At the HSE06 level, a neutral O vacancy (next to 1 Ga and 1 Si) in CuGaSiO4 [I212121] (28-atom cell, from the pure elements) (remark: doubtful: it includes the strain energy of another functional's geometry) shows an E_form of 4.20 eV.